Simulation summary

Formula, Space group, Case, Functional, Remark, "Seebeck coefficient (1e+18 cm⁻³ doping, 900 K) [μV K⁻¹]", "Seebeck coefficient (1e+19 cm⁻³ doping, 900 K) [μV K⁻¹]", "Seebeck coefficient (1e+20 cm⁻³ doping, 900 K) [μV K⁻¹]", "Seebeck coefficient (1e+21 cm⁻³ doping, 900 K) [μV K⁻¹]"
Ba3Sr2Si2N6, "C2/c, #15", holes, HSE06 + SOC, -, 746, 547, 350, 158
C12H18BaN8O10, "C2, #5", holes, HSE06 + SOC, -, 757, 559, 359, 151
SrGeO3, "P-1, #2", holes, r2SCAN + SOC, "The holes are so heavy that they may hop rather than move in bands, which the calculation assumes", 800, 602, 403, 204
Li2CdSn, "F-43m, #216", holes, r2SCAN + SOC, "The undoped crystal's own electrons and holes change the coefficient by 10 μV/K or more up to 10²⁰ per cm³ at 300 K, up to 10²⁰ at 600 K and up to 10²⁰ at 900 K, and the second set's often at heavier doping and lower temperature too. Those values hang on the overlap, and on giving electrons and holes the same relaxation time. r2SCAN can close a real gap. HSE06 gives these bands no gap", 27, 30, 58, 54